DFT results

Formula & Space group & System & Method & Remark & Computed energy band gap [eV] \\
\hline
ordered InP0.25As0.75 & R-3m & - & DFT (r2SCAN) & - & 0.00 \\
CaGa4 & I4/mmm & (100) surface, thickness t = 13.0 Å & hybrid DFT (HSE06) & - & 0.00 \\
HfSn3S4Se4 & Cm & - & rVV10 & - & 0.22 \\
NaTl2CrCl6 & P-3m1 & (11-20) surface, thickness t = 6.9 Å & DFT-PBEsol & - & 1.71 \\
Ge2Si & P-3m1 & - & GLLB-SC & - & 0.72 \\
NbSeTe & R3m & 2D form, 3 layers thick & MS-B86bl & - & 0.00 \\
NbNiCuAl & F-43m & (110) surface, thickness t = 6.3 Å & HSE12 & - & 0.00 \\
Ta6Al7 & - & film with its surfaces parallel to the (10-11) planes, thickness ~13 Å, Ga replacing the outermost Al atoms & DFT (r2SCAN) & - & 0.00 \\
Pt4Ag2Se5S & Cm & - & hybrid DFT (HSE06) & - & 0.74 \\
AgCu9 & C2/m & (010) surface, 5.4 Å film & hybrid DFT (HSE06) & - & 0.00 \\
CoNi5 & P-6m2 & - & hybrid DFT (HSE06) & - & 0.00 \\
YGa3 & Pm-3m & (111) surface, thickness t = 7.3 Å & DFT (LDA) & - & 0.00 \\
Ni3In4 & C2/m & - & HISS & - & 0.00 \\
CaTiF6 & C2/m & (100) surface, 4.1 Å film & HSEsol & - & 6.77 \\
IrAsTe & P2_1/c & (001) surface, thickness t = 12.4 Å & TM & - & 0.23 \\
AgCuZn2 & R-3m & - & SOGGA & - & 0.00 \\
Ca2LaAu2 & - & (101) film, about 8 Å thick (on the ordered crystal's own axes), with Ba for the outermost Ca & rMS-RPBEl & - & 0.00 \\
Cu8Al & - & (100) film, about 8 Å thick ({110} on the underlying cubic axes), with Co for the outermost Cu & HSEsol & - & 0.00 \\
Sr2AlBiO6 & I4/m & (100) surface, 5.6 Å film & HISS & - & 3.24 \\
MnReIr8 & P4/m & - & DFT (LDA) & - & 0.00 \\
Sc2ZnN & Cmcm & - & hybrid DFT (HSE06) & - & 0.00 \\
ZrMnP & Pnma & (010) surface, thickness t = 7.2 Å & HSE12 & - & 0.00 \\
PdNiGe & P-62m & (10-10) surface, thickness t = 21.5 Å & hybrid DFT (HSE06) & - & 0.00 \\
Sn5S6 & C2/m & - & hybrid DFT (HSE06) & - & 0.83 \\
MgLaIrSi2 & I-4m2 & (100) surface, thickness t = 8.2 Å & HSE03 & - & 0.00 \\
RhPdNiAl & F-43m & (110) surface, 4.2 Å film & hybrid DFT (HSE06) & - & 0.00 \\
Pd7Cu4In & P-1 & - & optPBE-vdW & - & 0.00 \\
Y4PdZn2Al & R-3m & (10-10) surface, 4.3 Å film & hybrid DFT (HSE06) & - & 0.00 \\
ZrTaNbMoS8 & Pmm2 & - & rVV10 & - & 0.00 \\
Ra2LaOsO6 & Fm-3m & - & DFT-PBEsol & not the ground state & 0.00 \\
Tl4ZrSe4 & C2/m & - & hybrid DFT (HSE06) & - & 1.43 \\
Au3Bi3In2 & Pmmm & - & HISS & doubtful: it relaxed to a cell whose proportions differ from the given one's by over 8% & 0.00 \\